{"compound": "HfRuCoZn", "space_group": "F-43m", "method": "HSEsol", "bulk modulus [GPa]": 199}
{"compound": "ZrHf2S2Se4", "space_group": "P3m1", "method": "mTASK", "mean electron effective mass [m_e]": 0.68}
{"compound": "TaPd2Zn", "space_group": "P4/mmm", "method": "DFT (r2SCAN)", "lattice constant a [Å]": 2.838, "lattice constant c [Å]": 7.439, "density [g/cm³]": 12.72, "mean distance to the nearest neighbour [Å]": 2.694}
{"compound": "Y6InBiC2", "space_group": "Fm-3m", "method": "AM05", "remark": "doubtful: it includes the strain energy of another functional's geometry", "formation energy [eV/atom]": -0.6}